We ran v2-sregTM on tetragonal CoPt2Pd2 [I4/mmm] (pressurized to 10 GPa) and found that its DOS near E_F (about ±0.2 eV) is 1.165 states/eV per atom, its spin polarization near the Fermi level is -21.07 % and its largest local magnetic moment (spin contribution) is 2.006 μ_B. When tetragonal Cs2KMoBrCl5 [I4mm] is calculated with GGA-PBEsol, the calculated VBM–CBM gap is 1.30 eV. When rhombohedral SrLu2HfO6 [R-3] is calculated with HSE, the calculated VBM–CBM gap is 5.64 eV. We ran LAK on monoclinic Si2BGe [C2/m] (remark: doubtful: a label or description may not fit the structure that was computed) and found that its DOS near E_F (about ±0.2 eV) is 0.407 states/eV per atom. When Y4PAsSb2 [P2/m] is calculated with GGA-PBEsol, the mean atomic volume is 25.6 Å³ per atom. We ran HSE06+D3 on ZrS3 [P21/m] (-0.75% uniaxial strain along [001]) and found that its m_e* is 0.72 m_0. We ran HSE on hexagonal HfCr6P4 [P-6m2] and found that its mean atomic volume is 12.0 Å³ per atom. We ran GGA-PBEsol on rhombohedral ScCuAl4Ge2 [R-3m] and found that its formation energy from the elements is -0.32 eV per atom. We ran PET-OMAD-S (machine-learned potential) on rhombohedral Ni3Te4 [R-3m] and found that its mean atomic volume is 19.7 Å³ per atom. We ran GGA-PBEsol on monoclinic MgSiN2 [Cm] (remark: doubtful) and found that its direction-averaged hole mass m_h (harmonic mean) is 1.286 m_0. When monoclinic IrAuS4 [P2/m] (+2.25% (001) biaxial strain, out-of-plane dimension fixed) is calculated with r²SCAN, the direction-averaged hole mass m_h (harmonic mean) is 0.778 m_0, the strain energy is 12.39 meV atom⁻¹ and the direction-averaged in-plane stress σ_ip (positive for tension) is 4.427 GPa. We ran HSE on Al3P2As [C2/m] (C2/m order) and found that its DOS near E_F (about ±0.4 eV) is 0.246 states/eV per atom. When hexagonal Y3PdIn5 [P-62m] is calculated with GGA-PBEsol, the c33 is 122.5 GPa, the c44 is 64.75 GPa, the Hill-averaged Poisson ratio is 0.246, the longitudinal acoustic velocity (polycrystalline average) is 4.374 km s⁻¹, the aggregate shear-wave velocity V_S is 2.539 km s⁻¹ and the θ_D^el is 293.8 K. We ran evGW0@r²SCAN on tetragonal Rb2CaMgSb2 [P-4m2] and found that its calculated VBM–CBM gap is 2.22 eV. When cubic FeSi2 [Fm-3m] (shear strain of +3% between the [110] and [001] directions) is calculated with HSE, the calculated VBM–CBM gap is 0.00 eV. Experiment gives unstrained FeSi2 (β, Cmce) a band gap of 0.87 eV (pseudo-direct, approximate). When tetragonal YScTe [P4/nmm] is calculated with SG4, the formation energy from the elements is -0.98 eV per atom.